Simulation summary

vacuum-separated Hf₀.₅Zr₀.₅O₂ (100) slab containing 6 cation planes and constructed from the non-centrosymmetric orthorhombic structure (space group Pca2_1), polar axis c, Hf and Zr in alternate planes, 1×2 cell, bare, doped with 1 Ti for Hf per 51 Å² cell, dopants in the second cation layer at the face with the lower vacuum level before doping by LDA on r2SCAN+rVV10 geometries (remark: not checked against measurements) → E_sol (from rutile TiO₂, releasing m-HfO₂) 0.098 eV per Ti, doping-induced change in the vacuum-level step (face with the higher undoped vacuum level minus face with the lower) -0.02 eV
T-phase (P42/nmc) ZrO₂ (101) film with 6 layers of metal ions and vacuum on both sides, indexed on a 3.6 × 3.6 × 5.2 Å cell, bare, doped with 1 Ti for Zr per 45 Å² cell, dopants in the outermost cation layer by r2SCAN+rVV10 (remark: not checked against measurements) → E_sol (from rutile TiO₂, releasing m-ZrO₂) 0.287 eV per Ti, change in E_vac(dopant side) − E_vac(far side) due to doping -0.11 eV